| formula | system | functional | remark | ΔE$_{B}$(Zr 3d5/2) relative to the substrate line [eV] | Zr 3d5/2 BE shift from the substrate line (initial-state part only) [eV] | Zr 3d5/2 XPS shift due to final-state effects, measured from the substrate's own peak [eV] |
|---|---|---|---|---|---|---|
| hydroxyl-covered monoclinic ZrO$_{2}$($\bar{1}$11) with a bridging OH density of 4.5 × 10¹⁴ cm⁻² | surface Zr atom (bonded to 6 O, and to N of the adsorbate; 1.5 Å below the adsorbate-free surface's top heavy atom) beside reacted Hf(NEtMe)4 (turned into C12H33HfN4 (with H from the slab, on O and Zr)), coverage = 0.75/nm2 | r2SCAN ΔSCF on r2SCAN+rVV10 geometries | its lab check passed, but had no case like this; other products may be lower; less sure for a transition metal in a compound | 0.11 | 0.21 | -0.10 |